First-principles data

ordered TiSSe0.5Te0.5 (Pm)
functional: vdW-DF
DOS within ~0.4 eV of E_F: 0.652 states/eV per atom

InSb2Te4 (R-3m), sheet, 1 layer
functional: HSE03
remark: doubtful
DOS within ~0.2 eV of E_F: 0.462 states/eV per atom

F6K2Ni (Fm-3m)
functional: GGA-PBEsol
mean atomic volume: 14.6 Å3/atom

FeIr3 (P4/mmm), Ca incorporated on the Ir sublattice (site 1 of 2), substituted fraction x = 1/24
functional: GGA-PBEsol
DOS within ~0.4 eV of E_F: 1.057 states/eV per atom
total spin magnetic moment of the cell: 0.002 μ_B
highest spin moment of any atom: 2.432 μ_B

DyIn2Ni(001) (Cmcm), 7.4 Å thick layer
functional: PBEsol+DMFT
maximum PM-phase persistent d-shell moment: 0.046 μ_B
largest equal-time local magnetic moment of any d shell: 0.996 μ_B
m*/m_band: 1.091

Sr2MoAlO6 (Fm-3m), neutral Al vacancy, 40-atom cell, from the pure elements
functional: GGA-PBEsol
remark: doubtful
energy of formation: 5.16 eV

Ni2Ti3W (P4/mmm)
functional: r2SCAN+rVV10
mean atomic volume: 14.1 Å3/atom

In3Ir2Sc3 (P-62m), neutral Sc on the Ir site, calculated in a cell of 24 atoms
functional: MS-PBEl
DOS within ~0.4 eV of E_F: 0.583 states/eV per atom

MnSi2, (001) slab, around 15 angstroms thick, outermost silicon swapped out for germanium
functional: GGA-PBEsol
DOS within ~0.2 eV of E_F: 0.578 states/eV per atom
DOS spin polarization near E_F: 35.29 %
highest spin moment of any atom: 0.767 μ_B

tetragonal rutile O2Sn, Be incorporated on the Sn sublattice, substituted fraction x = 1/16
functional: GGA-PBEsol
ΔE_sub: 3.93 eV

ikunolite (Bi4S3), Se incorporated on the S sublattice (6-fold site), substituted fraction x = 1/12
functional: r2SCAN+D3(BJ)
DOS within ~0.4 eV of E_F: 0.174 states/eV per atom

Ag2BeI4(101) (I-42m), 16.7 Å thick layer
functional: HSE
ionization energy: 6.76 eV